Calculated properties

Ba2Ni5Ge4 in C2/m, #12 by DFT-r2SCAN → second-order elastic constant C46 -12.7 GPa
Na4Rh3IrS8 in R-3m, #166 by r2SCAN shifted to the HSE06 gap → n(0) 2.95, ε∞ 8.70, optical constant n at 589 nm 3.57, double refraction at long wavelengths 0.550, Δn at 589 nm 0.759, direct absorption edge (α = 1 μm⁻¹) 1.95 eV
Ba5V2O4S8 in Cmce by r2SCAN shifted to the HSE06 gap → n(0) 2.23, ε∞ 4.98, optical constant n at 589 nm 2.42, double refraction at long wavelengths 0.309, Δn at 589 nm 0.456, direct absorption edge (α = 1 μm⁻¹) 2.29 eV
Tl2B2Se7 in C2/c, #15 by r2SCAN+rVV10 → mean Bader charge on thallium atoms 0.60 e, mean Bader charge on boron atoms 0.86 e, mean Bader charge on selenium atoms -0.42 e
Y3In3HfSe8 in R-3m by r2SCAN+rVV10 → electric field gradient (EFG) Vzz at yttrium nuclei 1.54 ×10²¹ V/m², yttrium electric field gradient (EFG) asymmetry parameter 0.55, electric field gradient (EFG) Vzz at indium nuclei -2.77 ×10²¹ V/m², indium electric field gradient (EFG) asymmetry parameter 0.15, In quadrupolar coupling magnitude 51.6 MHz, highest NQR transition frequency for In 8.59 MHz
SrCu2Al in R3m, #160 by DFT-r2SCAN → reflectivity at 450 nm 48 %, reflectivity at 550 nm 61 %, reflectivity at 633 nm 61 %, reflectivity at 650 nm 63 %
C36H36N2Si2 in P-1, #2 by r2SCAN + SOC → r²SCAN bandgap including SOC 1.65 eV
NpHS in P-6m2, #187 by DFT-HSE06 → calculated min. direct gap 1.01 eV